InGaZnO4 with an amorphous structure, In atom (neighbours O at 2.12, 2.12, 2.13, 2.14 and 2.22 Å; nearest metal Zn at 3.12 Å; 5.06 Å from the defect) at an O vacancy holding one H (charge 0; as H on metal; the missing O was bonded to 2 In, 1 Ga and 1 Zn; nearest metals In at 1.9 Å, In at 2.1 Å, Zn at 2.2 Å, Ga at 3.3 Å and Ga at 3.4 Å) | DFT (r2SCAN) (remark: a learned potential made the glass; it may ionize in a larger cell; this form is never the stable one in HSE06) | site-projected s spin magnetisation (PAW sphere): 0.004 electrons | p component of the local spin magnetization in the PAW sphere: 0.000 electrons | d spin density integrated over the atom's PAW sphere: 0.000 electrons